DFT results

a Σ17(410) grain boundary in Mo with O in hole 1 and O in hole 2 and O for its roomy atom was studied in r2SCAN (relaxing), where its average segregation energy per defect equals -2.20 eV, its grain boundary expansion equals 1.00 Å and its RA equals 1.427 fΩ m². Within PET-MAD (a learned potential), the Ru(11-22) GB with C_i at site 2 and C_Ru at the large-volume site is found to have an average segregation energy per defect of 0.189 eV, a grain boundary energy of 0.79 J/m2 and a grain boundary expansion of 0.710 Å. Within PET-MAD (a learned potential), the Mo Σ3(112) GB with interstitial C (site 1) and substitutional S (small-volume site) is found to have an average segregation energy per defect of -0.889 eV and a grain boundary expansion of 1.58 Å. Within r2SCAN, a Σ11(113) grain boundary in Cu with a vacancy at the most open host site and substitutional S at the tightest site (2-fold supercell) is found to have an average segregation energy per defect of -0.399 eV, a grain boundary energy of 0.642 J/m2, a grain boundary expansion of 1.19 Å and a RA of 0.8787 fΩ m². Ru (10-15) GB with O_i (site 3) + C_Ru (loose site) + S_Ru (tight site) was studied in r2SCAN, where its average segregation energy per defect equals -1.34 eV, its grain boundary energy equals -0.0214 J/m2, its grain boundary expansion equals 0.966 Å and its RA equals 0.9123 fΩ m². Within r2SCAN, the Cu Σ11(113) GB in a 3× cell co-doped with C (interstitial site 1 plus loose substitutional site) and S (tight substitutional site) is found to have an average segregation energy per defect of -0.748 eV, a grain boundary energy of -0.775 J/m2, a grain boundary expansion of 1.09 Å and a RA of 1.048 fΩ m². a Σ19(331) grain boundary in Rh with H in hole 2 and Si for its tight atom was studied in r2SCAN (on a learned potential's structure, coarse mesh), where its average segregation energy per defect equals -0.0598 eV. Within r2SCAN, a (10-11) grain boundary in Ru with interstitial O at site 2 and substitutional O at the tight site is found to have an average segregation energy per defect of -1.83 eV, a grain boundary energy of -3.87 J/m2, a grain boundary expansion of 1.05 Å and a RA of 0.9765 fΩ m². Within r2SCAN, a Σ3(111) grain boundary in Cu, second form, with O in hole 1, in a 12-fold cell is found to have an average segregation energy per defect of -0.264 eV, a grain boundary energy of 0.0226 J/m2, a grain boundary expansion of 0.0412 Å and a RA of 0.2262 fΩ m². Within PET-MAD (a learned potential), the C-doped Mo Σ3(112) grain boundary (interstitial site 1) is found to have an average segregation energy per defect of -1.33 eV and a grain boundary expansion of 0.457 Å. Within PET-OMATPES (a learned potential, grain ang: 18, relaxed ang: 13), Co Σ11(113) GB + N_i (site 1) + Si_Co (tight site) in a ×2 cell is found to have an average segregation energy per defect of -0.259 eV, a grain boundary energy of 0.184 J/m2 and a grain boundary expansion of 0.806 Å. a Σ13(510) grain boundary in Mo with substitutional S at the loose site was studied in PET-MAD (a learned potential), where its average segregation energy per defect equals -0.578 eV, its grain boundary energy equals 1.31 J/m2 and its grain boundary expansion equals 0.980 Å.